Computed values

* freestanding (010)-oriented HfO<sub>2</sub> thin film 6 cation layers thick, cut from the ferroelectric orthorhombic Pca2_1 phase, polar axis c, 2×1 cell, bare, doped with 2 Y for Hf and 1 O vacancy per 53 Å² cell, dopants in the second cation layer at the face with the higher vacuum level before doping: r²SCAN+rVV10 (remark: this method missed its lab check; includes the doped film's leaving its phase with the dopants in the middle) segregation energy from the film's middle (negative if favorable) 0.261 eV per Y
* a free-standing (111) film of 6 cation layers cut from polar orthorhombic (Pca21) Hf0.5Zr0.5O2, polar axis c, Hf and Zr in alternate planes, with 1 × (OH⁻ added on the positive face and H⁺ added on the negative face), doped with 2 Y for Hf and 1 O vacancy per 45 Å² cell, dopants in the outermost cation layer at the polarization's positive face: r²SCAN on r²SCAN+rVV10 geometries (remark: the same calculation in r2SCAN+rVV10 missed its lab check; includes a lasting rearrangement of the host; the doped film is only metastable with the dopants in the middle) segregation energy from the film's middle (negative if favorable) -1.187 eV per Y